Calculated properties

gaseous Sc(iPr)Cl, name: chloro(isopropyl)scandium by ωB97M-V//ωB97X-D3(BJ) (remark: not checked against measurements) => AEA (anion rearranges) 0.91 eV
Hf-O acid hydrolysis TS with H3O⁺ in water, Hf(OH)3-OHf(OH)3 cluster model of HfO2, 6 further explicit waters, etchant at 1 mol/L, hydrolysis; at this point: Hf-O breaks by ωB97M-V/SMD//B3LYP-D4 => WBI of the Hf–O bond to the leaving group 0.09, partial charge on the central Hf from IAO population analysis 1.75 e, IAO charge q(O) of the leaving atom -0.83 e
CHCH(CH)O adsorbed on the Rh(100) surface by RPBE//rev-vdW-DF2 (remark: the same calculation in rev-vdW-DF2 missed its lab check) => formation energy taking CH4(g), H2O(g) and H2(g) as reference states 5.21 eV
entrance-channel complex of the gas-phase Sn(CH3O)Cl3 + CH3OH → Sn(CH3O)2Cl2 + HCl protolysis, singlet by PW6B95-D3(BJ)//ωB97X-D3(BJ) (remark: not checked against measurements) => H_rel (298 K, separated reactants as zero) -46.9 kJ/mol
monoclinic (P21/c) Hf0.5Zr0.5O2 with Ti on 12.5% of the cation sites, clamped to the polar phase's (111) plane at -2% biaxial strain, in its own lowest orientation, one quasi-random Hf14Zr14Ti4O64 cell by DFT-LDA (remark: not checked against measurements; the monoclinic phase is strongly distorted) => total energy relative to the ferroelectric orthorhombic (Pca2_1) film 7.0 meV per formula unit
glassy In2O3, O atom (bonded to 4 In at 2.14 to 2.21 Å), defect-free, quenched sample 7 by HSE06 on r2SCAN geometries (remark: such values missed their lab check; a learned potential made the glass) => ¹⁷O QCC (C_Q) 1.58 MHz
free-standing wz-GaN(0001) (bulk space group P6_3mc, thickness of 7 cation layers), 2×2 cell, with 3 × (OH⁻ added on the positive face and H⁺ added on the negative face), doped with 1 Y for Ga per 35 Å² cell, dopants in the outermost cation layer at the polarization's positive face by one-shot HSE06 on r2SCAN+rVV10 orbitals and geometries (remark: not checked against measurements; sensitive to the arrangement of H; the k-mesh can miss a band edge) => ionization energy at the positive polar face 5.71 eV, ionization energy of the negative polar surface 4.76 eV, EA (positive polar face) 2.53 eV, E_vac − E_CBM at the negative polar face 1.58 eV, computed energy gap (counting any surface states) 3.18 eV
amorphous oxide of Ga and Zn in the atomic ratio 1:2, O atom (bonded to 1 Ga and 3 Zn; 3.55 Å from the defect) at interstitial H (charge -1; as a hydroxyl; nearest metals Zn at 2.5 Å, Ga at 2.5 Å, Zn at 2.6 Å, Ga at 2.7 Å and Zn at 2.8 Å) by r2SCAN meta-GGA (remark: such values missed their lab check; a learned potential made the glass; it may ionize in a larger cell; metals trap two of the electrons, and in HSE06 such forms are almost never as stable as charge +1) => ¹⁷O QCC (C_Q) -1.78 MHz, quadrupolar asymmetry parameter ηQ 0.11
zinc-blende ZnSe, vacant Zn lattice site, charge -2, no free-carrier scattering, 1e20 defects/cm³ by PBEsol (partly with r2SCAN force constants) + T-matrix and Boltzmann transport (remark: the same calculation in r2SCAN missed its lab check on dopants that give free carriers; the defect's scattering is probably a little low; a lower structure may have been missed; this charge state may not be the stable one) => drop in κ_lat at room temperature 40 %, excess thermal resistivity at room temperature 36 m K/kW
bare (10-10) face of GaN, N atom (in NH2; bonded to 2 H, and to 2 Ga of the surface) of the adsorbed product of the step NH3 → NH2* + H* (NH3 dissociates at a bond to H), coverage 1.01 per nm² by HSE06 ΔSCF on r2SCAN+rVV10 geometries (remark: not checked against measurements; the product may have lower forms) => N 1s BE shift from N with 3 bonded H neighbors in NH3 vapor -1.90 eV
bare Ta(110) surface, O atom (bonded to 3 Ta of the surface; one of 2 alike) of reacted O2 (split into 2 × O (on Ta)), coverage 0.81 per nm² by r2SCAN+rVV10 (remark: other products may be lower) => d_min(O_ads–Ta_surf) 2.02 Å, largest O(adsorbate)–Ta(surface) bond distance 2.07 Å, vertical position with respect to the top non-H surface atom prior to adsorption 1.1 Å
clean β-Ga2O3(010) surface, F atom (in F4Mo; bonded to Mo, and to Ga of the surface; F-Mo 1.99 Å, F-surface Ga 1.94 Å) of reacted MoF6 (split into F4Mo (on Ga and O) and 2 × F (on Ga)), coverage 0.73 per nm² by PBEsol ΔSCF on r2SCAN+rVV10 geometries (remark: not checked against measurements; the surface is metastable, as it has a lower form; other products may be lower; less sure, as electrons probably drifted into a level that the hole pulls down) => F 1s binding energy shift relative to F bonded to Mo in gas-phase MoF6 -1.45 eV
amorphous Ga-Zn oxide (Ga:Zn = 1:5), Zn atom (bonded to 4 O; 2.87 Å from the defect) at an O vacancy holding two H (charge 0; as two H on metals; the missing O was bonded to 4 Zn; nearest metals Zn at 1.6 Å, Zn at 2.1 Å, Zn at 2.1 Å, Zn at 2.7 Å and Zn at 3.5 Å) by HSE06 on r2SCAN geometries (remark: such values missed their lab check; a learned potential made the glass; includes a lasting rearrangement of the glass) => ⁶⁷Zn quadrupolar coupling constant C_Q 17.3 MHz
aqueous conversion of [Cd(SO4)(OH)(H2O)3]⁻ (distorted trigonal bipyramidal, singlet, ligand bound by 1 sulfuryl O) to [Cd(SO4)(OH)(H2O)2]⁻ (tetrahedral, singlet, ligand bound by 1 sulfuryl O), balanced by liquid water; ligand, in any protonation state: sulfate by LC-ωPBE-D3(BJ)/SMD//B3LYP-D4 with no outer waters (remark: not checked against measurements) => standard Gibbs energy difference (products − reactants) at 25 °C -1.8 kJ/mol
polar orthorhombic (Pca21) HfO2 with Mg on 6.25% of the cation sites and compensating vacancies on 3.12% of the O sites, (111) film at 0% biaxial strain, one quasi-random Hf30Mg2O62 cell, uniform polarization reversal with oxygen crossing the cation planes, through Pbcm by HSE06 on r2SCAN+rVV10 geometries => computed energy gap (at the transition state) 5.00 eV
the product complex of the gas-phase ligand exchange HfCl4 + Ga(CH3)3 → Hf(CH3)Cl3 + Ga(CH3)2Cl, singlet by PW6B95-D3(BJ)//ωB97X-D3(BJ) (remark: not checked against measurements) => H_rel (298 K, separated reactants as zero) -48.8 kJ/mol
a single Sn adatom at a close-packed step of W(110) by transition-state theory on RPBE with r2SCAN+rVV10's prefactor (remark: the same calculation in r2SCAN+rVV10 missed its lab check on barriers) => per-path rate constant for adatom hopping on the terrace at 25 °C 380000 s⁻¹, per-path rate constant for adatom hopping on the terrace at 100 °C 8.6e+06 s⁻¹, per-path rate constant for adatom hopping on the terrace at 250 °C 3e+08 s⁻¹, per-path rate constant for adatom hopping on the terrace at 400 °C 2.2e+09 s⁻¹
molybdenum disilicide in I4/mmm, No. 139, one H atom captured by the Si monovacancy by PBEsol on rescaled r2SCAN geometries (remark: not checked against measurements) => log10 of the vacancy concentration per host atom required to trap 50% of the H at 100 °C -21.4, log10 of the vacancy concentration per host atom required to trap 50% of the H at 400 °C -12.1, log10 of the vacancy concentration per host atom required to trap 50% of the H at 800 °C -7.9
amorphous HfO2 with 6.7 OH groups/nm², F atom (bonded to Ta, and to Hf of the surface; F-Ta 2.05 Å, F-surface Hf 2.15 Å) of intact adsorbed TaF5, coverage 0.84 per nm² by r2SCAN+rVV10 (remark: one small patch, and a learned potential made the glass) => vertical position with respect to the top non-H surface atom prior to adsorption -1.2 Å
TiSi2O6 with an amorphous structure, one NO molecule, at one cell's bottleneck, in a ring of 2 Ti, 4 Si and 6 O atoms, centred 1.88 Å from the nearest atom of the undisturbed glass, closest contact N to O 2.46 Å by r2SCAN+rVV10 (remark: not checked against measurements; a learned potential made the glass; the search can miss sites where the gas takes an electron or reacts) => permeation barrier (highest point on the lowest-barrier path through the glass, relative to the free gas) 0.68 eV, permeation-barrier zero-point correction ΔE_ZPE 0.05 eV
hydrogen-passivated Si(100)-2×1 surface with a single H on every dimer atom, Cl atom (bonded to Ta; Cl-Ta 2.32 Å; one of 4 alike) of intact adsorbed TaCl5, coverage 0.85 per nm² by HSE06 ΔSCF on r2SCAN+rVV10 geometries (remark: not checked against measurements) => Cl 2p3/2 core-electron binding-energy shift relative to molecular TaCl5 in the gas phase, Cl bound to Ta, mean over 5 atoms -2.15 eV
gaseous HfCl3(hmds), name: (bis(trimethylsilyl)amido)trichlorohafnium by G0W0@ωB97X-D3(BJ)//ωB97X-D3(BJ) (remark: not checked against measurements) => binding energy of occupied level 13 counted down from the HOMO, degenerate levels counted once 13.6 eV, binding energy of occupied level 14 counted down from the HOMO, degenerate levels counted once 14.0 eV, binding energy of occupied level 15 counted down from the HOMO, degenerate levels counted once 14.4 eV, binding energy of occupied level 16 counted down from the HOMO, degenerate levels counted once 14.9 eV, binding energy of occupied level 17 counted down from the HOMO, degenerate levels counted once 15.1 eV, binding energy of occupied level 18 counted down from the HOMO, degenerate levels counted once 15.6 eV
layered hexagonal (held flat) AlN with Ca on 8.33% of the cation sites and Zr on 8.33% of the cation sites, clamped to the wurtzite phase's (0001) plane at +1% biaxial strain, one quasi-random Al40Ca4Zr4N48 cell by HSE06 on r2SCAN+rVV10 geometries (remark: this method missed its lab check) => computed energy gap (counting any defect levels) 2.61 eV
ZnInGaO4 in R3m, Ca on In's site, ordered model, charge -1, no free-carrier scattering, 1e20 defects/cm³ by PBEsol (partly with r2SCAN force constants) + T-matrix and Boltzmann transport (remark: the same calculation in r2SCAN missed its lab check on dopants that give free carriers; the defect's scattering is probably a little low; the real, disordered material conducts heat much less well) => mean defect-induced phonon scattering rate at 3 THz 26 ns⁻¹
amorphous oxide of In and Zn in the atomic ratio 1:2, Zn atom (bonded to 4 O; 3.93 Å from the defect) at an O vacancy with one H 2.9 Å away (charge -1; as H on metal; the missing O was bonded to 1 In and 3 Zn; the metals nearest to the vacant site are Zn at 1.5 Å, Zn at 1.6 Å, Zn at 1.9 Å, In at 2.7 Å and In at 2.9 Å) by LAK on r2SCAN geometries (remark: such values missed their lab check; a learned potential made the glass; metals trap two of the electrons, and in HSE06 such forms are almost never as stable as charge +1) => ⁶⁷Zn quadrupolar coupling constant C_Q 29.8 MHz
divanadium nitride in P-31m, No. 162, Fe_V by r2SCAN meta-GGA => net Bader charge of iron 0.37 e, local magnetic moment on Fe 2.66 μB, relaxation volume ΔV_rel -0.1 Å3, minimum Fe-N distance 1.98 Å
aqueous deprotonation reaction [Au(C6H5N3)(H2O)]⁺ → [Au(C6H4N3)(H2O)] + H⁺, ligand, in any protonation state: benzotriazole by DLPNO-CCSD(T)/CBS//B3LYP-D4 plus ωB97M-V/SMD solvation with no outer waters and a literature proton hydration energy (remark: the same calculation in ωB97M-V/SMD missed its lab check; the method's mean absolute error on like measurements is 4.4 log units) => dissociation constant (pKa, 25 °C) 2.5
diffusion of nitrogen in bulk molybdenum by RPBE (remark: the same calculation in r2SCAN missed its lab check) => interstitial N hop barrier 0.68 eV
Al(CH3)2Cl adsorbed on the Al-terminated (100) face of RuAl after preadsorption of 1.9 PF3 species per nm², 1.07 nm² cell by optB88-vdW//rev-vdW-DF2 (remark: the same calculation in rev-vdW-DF2 missed its lab check on clean surfaces; an adsorbed state may be short-lived) => chemisorption or physisorption energy (negative if bound) -2.02 eV, adsorption energy relative to that on the clean surface (positive = destabilized) -0.23 eV
amorphous In-Ga-Zn oxide (In:Ga:Zn = 3:2:1), Ga atom (bonded to 4 O at 1.83 to 1.89 Å) (the lower in coupling of 2 such), defect-free, quenched sample 7 by r2SCAN meta-GGA (remark: such values missed their lab check; a learned potential made the glass) => ⁷¹Ga NMR quadrupolar coupling parameter C_Q -13.6 MHz, quadrupolar asymmetry parameter ηQ 0.58
ZnSe (F-43m) with a substitutional iodine concentration of 1.4×10²¹ cm⁻³ (6.25% of the selenium sublattice), periodic array of neutral dopants, at the undoped r2SCAN lattice, no spin-orbit coupling by LAK on r2SCAN geometries (remark: not checked against measurements) => doped-to-undoped band velocity ratio at the Fermi surface, corrected for supercell band folding 1, Fermi-surface spectral weight of the unfolded band 94 %, fraction of the band's weight on iodine at the Fermi surface 2.3 %, band weight on replaced host atom (undoped, at FS) 2.7 %
hydroxylated (101) face of α-cristobalite SiO2 with 4.9 OH nm⁻² present as single silanols, band of the O-H stretch of weakly hydrogen-bonded OH bonded to B (one mode per cell) at the reacting site before the step B-O-H* + HfCl4 → B-O-HfCl3* + HCl (earlier: BCl3 binds at O-H and loses Cl as HCl, then H2O replaces the grafted group's Cl with OH, releasing HCl (twice)), 1.6 nm² cell by r2SCAN+rVV10 (remark: not checked against measurements) => IIR per cell (E ⊥ surface) 35 km/mol